DFT results

When an O atom (bonded to 1 Ga and 3 Zn; to 1 Ga and 2 Zn without the defect; 3.57 Å from the defect) at an O vacancy holding one H (charge +1; as H on metal; the missing O was bonded to 1 In, 1 Ga and 2 Zn; nearest metals Ga at 1.9 Å, In at 2.3 Å, Zn at 2.6 Å, Zn at 3.1 Å and In at 3.6 Å) in amorphous InGaZnO₄ (a-InGaZnO₄) is calculated with HSE06 on r2SCAN geometries (remark: such values missed their lab check; a learned potential made the glass; includes a lasting rearrangement of the glass), the quadrupole coupling C_Q of ¹⁷O is 3.09 MHz. We ran r2SCAN on B on C's site next to interstitial H in C (space group Fd-3m) (charge 0, C1 but nearly Cs symmetry, atom: the defect's H, with 1 C and 1 B as neighbours) and found that its bond angle C-H-B is 108 degrees. When the gas-phase dissociative electron attachment e⁻ + NHiPr → iPr⁻ + NH (parent molecule: isopropylaminyl radical) is calculated with PBE0-D3(BJ)//ωB97X-D3(BJ) (remark: not checked against measurements), the thermochemical threshold energy at 0 K is 3.67 eV. We ran ωB97X-D3(BJ) on gaseous InCl2Br (name: bromodichloroindium) and found that its In-Cl distance (center to ligand) is 2.286 Å, its In-Br distance is 2.411 Å, its Br-In-Cl angle is 121 degrees and its Cl-In-Cl angle is 119 degrees. When 4H-SiC (P63mc) with Sb on 2.08% of the Si sites (1.0×10²¹ cm⁻³) (periodic array of neutral dopants, site beside 4 C (hexagonal), at the undoped r2SCAN lattice, site symmetry 3m, no spin-orbit coupling) is calculated with LAK on r2SCAN geometries (remark: not checked against measurements; another form is close in energy, and other methods may prefer it), the band velocity relative to the undoped band's (corrected for the array's band folding, at the Fermi surface) is 1, the spectral weight kept by the unfolded band (at the Fermi surface) is 98 %, the share of the band on Sb (at the Fermi surface) is 8.0 % and the share of the band on the replaced atom before doping (at the Fermi surface) is 1.6 %. When CHCCCHCHC adsorbed on the Ir(211) surface is calculated with r2SCAN+rVV10//rev-vdW-DF2 (remark: the same calculation in rev-vdW-DF2 missed its lab check), the formation energy (against CH4(g) and H2(g)) is 6.24 eV. When the gas-phase reaction AlH(CH3)I → Al(CH3) + HI is calculated with PBE0-D3(BJ) (remark: the same calculation in ωB97M-V missed its lab check on main-group barriers; the saddle lies below the separated products), the activation enthalpy at 298 K (one step) is 236.9 kJ/mol and the activation entropy at 298 K and 1 bar (one step) is -9 J/(mol K). When the gas-phase reaction Hf(N(CH3)2)4 → Hf(N(CH3)2)3 + N(CH3)2 is calculated with r2SCAN+rVV10//PBE0-D3(BJ) (remark: not checked against measurements), the reaction enthalpy at 298 K is 364.1 kJ/mol. We ran transition-state theory on HSE06-D3(BJ)//r2SCAN+rVV10 on the reaction O-SiMe3* + O3 → O-SiMe2(OOOMe)* (oxidant's insertion; following O-H* + SiMe3(NMe2) → O-SiMe3* + HNMe2; the grafted Si is bonded to one O of the surface) on α-cristobalite SiO₂(101) with 4.9 single Si-OH groups per nm² (lateral cell area of 1.63 nm²) (remark: not checked against measurements; one determinant describes ozone poorly) and found that its log10 of the rate constant of crossing the barrier in s⁻¹ (from the adsorbed state, 300 °C) is -0.1 and its log10 of the rate constant of crossing the barrier in s⁻¹ (from the adsorbed state, 400 °C) is 1.6. We ran transition-state theory on ωB97M-V on the gas-phase reaction Mo(NtBu)2(StBu)2 → Mo(NtBu)2(SH)(StBu) + Me2C=CH2 (remark: not checked against measurements) and found that its log10 of the high-pressure rate constant in s⁻¹ (200 °C) is -8.8, its log10 of the high-pressure rate constant in s⁻¹ (300 °C) is -4.8 and its log10 of the high-pressure rate constant in s⁻¹ (400 °C) is -1.9. When AlN, layered hexagonal, buckling suppressed by constraint, cation-site dopants Zn (16.7%) and Hf (16.7%) (zero external stress, random alloy modelled by one Al₃₂Zn₈Hf₈N₄₈ SQS) is calculated with r2SCAN (remark: not checked against measurements), the energy relative to the wurtzite phase is 171.4 meV per formula unit. We ran rev-vdW-DF2 on the carbon-depositing step COH* → OH* + C* on the (110) face of molybdenum (remark: not checked against measurements) and found that its reaction energy (each species adsorbed separately) is -1.45 eV.